At the r2SCAN+rVV10 level, KAlBr6 (P1) shows a nearest neighbours (Al–Br) of 2.29 Å, a nearest neighbours (Br–Br) of 2.39 Å and a nearest neighbours (K–Br) of 3.27 Å.
According to r²SCAN, La6ScIn2 (C2/m) has a nearest neighbours (Sc–In) of 3.04 Å, a nearest neighbours (La–La) of 3.38 Å, a nearest neighbours (La–In) of 3.42 Å and a nearest neighbours (La–Sc) of 3.49 Å.
According to r²SCAN, EuAsO2I (P2_1/m) has a nearest neighbours (As–O) of 1.77 Å, a nearest neighbours (Eu–O) of 2.47 Å and a nearest neighbours (Eu–I) of 3.30 Å.
According to r²SCAN, CrMnNi4Sn2 (R-3m) has a nearest neighbours (Mn–Ni) of 2.57 Å, a nearest neighbours (Ni–Sn) of 2.58 Å and a nearest neighbours (Cr–Ni) of 2.62 Å.